r2SCAN meta-GGA gives Nb3Mo3GaGe (space group R3) a calculated band gap of 0.00 eV.

HSE06 hybrid DFT gives Sn3Br8 (space group P2_1/c, monoclinic) a calculated band gap of 1.86 eV.

HSE12 gives Cu6Ni (space group C2/m, monoclinic) (ε_[010] = -1.5%, uniaxial) a calculated band gap of 0.00 eV.

HSE06 hybrid DFT predicts that Pb2SeBr2 (space group R-3m, rhombohedral) (-3.6% axial strain along [1-100] at fixed cross-section) has a calculated band gap of 1.96 eV.